As measured, TiFe (Pm-3m) has a Debye temperature of 529 K (CsCl type, Mossbauer lattice temperature from 78-295 K slope, bare Fe atom mass assumed, 57Fe Mossbauer recoil-free fraction).
Task: estimate the r²SCAN result for TiFe in Pm-3m.
Answer: compressional wave velocity v$_{p}$ 7.31 km/s, v$_{T}$ 4.15 km/s and Θ$_{D}$ 585 K

In experiments on Pd2Si (P-62m), the Debye temperature is 337 K (calorimetric, low-temperature specific heat).
Task: estimate the rev-vdW-DF2 result for Pd2Si in P-62m.
Answer: compressional wave velocity v$_{p}$ 5.22 km/s, v$_{T}$ 2.35 km/s and Θ$_{D}$ 317 K